* Co₃Cu₃La₂ (space group Pmmm), (001) in-plane biaxial strain of -1.2%: DFT-LDA energy relative to the unstrained structure 2.498 meV per atom
* rhombohedral aluminium carbide (space group R3̄m), (0001) in-plane biaxial strain of -1.5%: r2SCAN meta-GGA energy relative to the unstrained structure 7.752 meV per atom, mean in-plane stress (negative in compression) -7.323 GPa
* O₄RuW (space group Cmmm), (001) in-plane biaxial strain of +1.2%: PET-MAD-S 1.6 (machine-learned potential) energy relative to the unstrained structure 2.956 meV per atom, mean in-plane stress (negative in compression) 3.752 GPa
* Al₃Ga₃NP₅ (space group Cm), under uniaxial strain of +3% in the [010] direction, other dimensions fixed: GFN1-xTB (tight binding) energy relative to the unstrained structure 6.753 meV per atom, uniaxial stress σ (positive in tension) 3.438 GPa